Computed values

r2SCAN predicts that Ir impurity in TiAl₃ intermetallic (I4/mmm) (rich limits from the elemental reference phases or the onset of spontaneous vacancy formation, neglecting secondary compound phases) (remark: this method missed its lab check; this route is in doubt) has a Q (V_Al mechanism, equilibrium, Ti-rich, from the most stable site) of 3.10 eV and an equilibrium Ea for Al-vacancy-assisted diffusion from the ground-state site, Al-rich of 4.84 eV. optB86b-vdW on r²SCAN geometries gives Cr impurity in CuAl₂ intermetallic (I4/mcm) (rich limits from the elemental reference phases or the onset of spontaneous vacancy formation, neglecting secondary compound phases) (remark: the same calculation in r2SCAN missed its lab check; this route is in doubt) a Q (V_Al mechanism, equilibrium, Cu-rich, from the most stable site) of 1.74 eV and an equilibrium Ea for Al-vacancy-assisted diffusion from the ground-state site, Al-rich of 2.48 eV. RPBE on r²SCAN geometries predicts that dissolved Au in Al3Sc (Pm-3m) (rich limits set by the pure elements or spontaneous vacancies, ignoring other compounds) (remark: the same calculation in r2SCAN missed its lab check) has an equilibrium Ea for Al-vacancy-assisted diffusion from the ground-state site, Al-rich of 2.35 eV and a Q (V_Al mechanism, equilibrium, Sc-rich, from the most stable site) of 1.77 eV.